SnGa6 (P4/nbm, No. 125) | MACE-MPA-0 (machine-learned potential) | volume: 20.5 Å3/atom
CuLa3O6 (P2/m, No. 10) | hybrid DFT (HSE06) | calculated lowest direct bandgap: 2.667 eV
AuCsTeSe2 (C2/c, No. 15) | PET-OMat-S (machine-learned potential) (remark: without LO-TO splitting) | highest Γ-point phonon frequency: 220 cm^-1
MgBa2H6 (Fm-3m, No. 225), (1 1 1) facet, 9.2 Å thick | TASK | IP: 4.04 eV
K2TiAs2 (Ibam) | DFT-PBEsol | calculated maximum gap around the Fermi energy: 0.304 eV | calculated HOMO-LUMO gap: 0.304 eV
GaNi14Cr (P4/mmm, No. 123), V_Ni⁰ defect (site 2 of 5), 32 atoms per supercell | GAM | D(E) averaged from about 0.4 eV below to about 0.4 eV above EF: 1.367 states/eV per atom | spin polarization around the Fermi energy: -44.30 % | total spin moment per cell: 18.97 μB | largest local magnetic moment (spin contribution): 2.622 μB
BiSb3Se6 (P21/m), Br substituting for Se (site 4 of 6), 1 in 24 | OFR2 (remark: doubtful: it includes the strain energy of another functional's geometry) | energy of substitution: -0.01 eV
Ir2Si (Pnma, No. 62), (0 0 1) facet, 15.3 Å thick | DFT-PBEsol | work function: 5.12 eV
Au3ScO6 (P-1, No. 2) | DFT-PBEsol | Voigt–Reuss–Hill shear modulus: 38.49 GPa | aggregate Young's modulus Y (VRH): 103.9 GPa | Voigt-Reuss-Hill Poisson ratio ν_VRH: 0.350
Sn2Pd3Mg2 (R3m, No. 160), V_Sn⁰ defect (11-fold site), 28 atoms per supercell | LAK | D(E) averaged from about 0.4 eV below to about 0.4 eV above EF: 0.306 states/eV per atom
Mn2Li14O9 (P-3, No. 147) | PBEsol+DMFT | calculated electronic band gap: 4.56 eV
NiCoCa2N2 (Pmmm, No. 47), Ir_Co defect, 1 out of 4 | DFT-PBEsol (remark: doubtful) | energy of substitution: -0.14 eV
NaBaHgBi (F-43m) | DFT-PBEsol | Voigt-Reuss-Hill Poisson ratio ν_VRH: 0.312 | longitudinal wave speed cL in a polycrystal: 2.425 km/s | vt (polycrystal): 1.267 km/s | Debye temperature from elastic constants: 132.8 K
ZrSc2O (P6_3/mmc, No. 194), (10-10) facet, 8.2 Å thick | DFT (LDA) | calculated electronic band gap: 0.00 eV
RuTa8 (I4/mmm, No. 139) | DFT (r2SCAN) | a-axis lattice constant: 9.845 Å | cell parameter along the c axis: 3.248 Å | density: 16.34 g/cc | mean nearest-neighbour distance: 2.810 Å | average bond length from Ta to its 8 closest atoms: 2.838 Å
AuNi8La3 (Cm, No. 8), V_La⁰ defect (next to 4 La and 12 Ni), 36-atom supercell, referenced to the pure elements | optB88-vdW (remark: doubtful: it includes the strain energy of another functional's geometry) | E_form: 1.23 eV